With r2SCAN+rVV10, we obtain for the 237Np nuclear gamma resonance (NGR) spectrum of BaPdNpTe$_{3}$ (P2$_{1}$/m) a Np isomer shift relative to NpAl$_{2}$ of 23 mm/s.

With r²SCAN, we obtain for the 237Np nuclear gamma resonance (NGR) spectrum of NpBe$_{13}$ (Fm$\bar{3}$c) a Np isomer shift relative to NpAl$_{2}$ of 6 mm/s.

With r²SCAN, we obtain for the 237Np nuclear gamma resonance (NGR) spectrum of NaNp$_{2}$F$_{8}$ (P$\bar{1}$) a Np isomer shift relative to NpAl$_{2}$ of 16 mm/s.

With r²SCAN, we obtain for the 237Np nuclear gamma resonance (NGR) spectrum of Rb$_{3}$NpF$_{6}$ (P2$_{1}$/c) a Np isomer shift relative to NpAl$_{2}$ of 35 mm/s.

Calculations on the 237Np nuclear gamma resonance (NGR) spectrum of Cs$_{3}$Np$_{3}$SnSe$_{8}$ (R$\bar{3}$m) with r2SCAN+rVV10 yield a Np isomer shift relative to NpAl$_{2}$ of 14 mm/s.

With r²SCAN, we obtain for the 237Np Mössbauer spectrum of NpAm6O12 (R-3) a Np isomer shift relative to NpAl$_{2}$ of -32 mm/s.

With r2SCAN+rVV10, we obtain for the 237Np Mössbauer spectrum of Sr2LaNpP4 (P2/m) a Np isomer shift relative to NpAl$_{2}$ of -9 mm/s.

Calculations on the 237Np nuclear gamma resonance (NGR) spectrum of Cs$_{3}$U$_{3}$NpS$_{8}$ (R$\bar{3}$m) with r2SCAN+rVV10 yield a Np isomer shift relative to NpAl$_{2}$ of 19 mm/s.

With r²SCAN, we obtain for the 237Np nuclear gamma resonance (NGR) spectrum of AcNpPO$_{2}$ (Cmcm) a Np isomer shift relative to NpAl$_{2}$ of -12 mm/s.

Calculations on the 237Np Mössbauer spectrum of LiAg3Np2S6 (C2/m) with r²SCAN yield a Np isomer shift relative to NpAl$_{2}$ of 0.00 mm/s.

With r2SCAN+rVV10, we obtain for the Mössbauer hyperfine parameters of 237Np in orthorhombic CsZnNpTe₃ (Cmcm, No. 63) a Np isomer shift relative to NpAl$_{2}$ of 24 mm/s.

Calculations on the 237Np nuclear gamma resonance (NGR) spectrum of AgPb$_{2}$NpS$_{5}$ (Cmc2$_{1}$) with r2SCAN+rVV10 yield a Np isomer shift relative to NpAl$_{2}$ of -16 mm/s.

With r2SCAN+rVV10, we obtain for the 237Np Mössbauer spectrum of Cs2NpTe3 (Cmcm) a Np isomer shift relative to NpAl$_{2}$ of 13 mm/s.

With r²SCAN, we obtain for the 237Np nuclear gamma resonance (NGR) spectrum of CsIn$_{2}$NpBr$_{6}$ (R3) a Np isomer shift relative to NpAl$_{2}$ of 29 mm/s.

With r2SCAN+rVV10, we obtain for the 237Np Mössbauer spectrum of RbLiNpS3 (Cmcm) a Np isomer shift relative to NpAl$_{2}$ of -3 mm/s.

With r2SCAN+rVV10, we obtain for the 237Np nuclear gamma resonance (NGR) spectrum of NpI$_{2}$Cl$_{3}$ (Imm2) a Np isomer shift relative to NpAl$_{2}$ of -15 mm/s.